| compound | symmetry | system | theory | result |
|---|---|---|---|---|
| Pt2BiSb | #187 | neutral Bi_Sb, supercell of 32 atoms | AM05 | density of states N(E) averaged over approximately E_F ± 0.4 eV 0.495 states/eV per atom |
| Nb5S4 | I4/m | (101) surface, 9.3 Å film | DFT (r2SCAN) | average nearest-neighbor distance ⟨d_NN⟩ 2.488 Å; geometric slab thickness excluding atomic radii 8.065 Å; smallest interatomic separation 2.375 Å |
| FeNi5 | #123 | (110) face, 5.2-Å-thick slab | DFT-PBEsol | surface energy σ 2.70 J/m^2 |
| ZrNb2C2 | - | (100) film, about 10 Å thick (on the ordered crystal's own axes) | v2-sregTM | density of states N(E) averaged over approximately E_F ± 0.2 eV 0.426 states/eV per atom |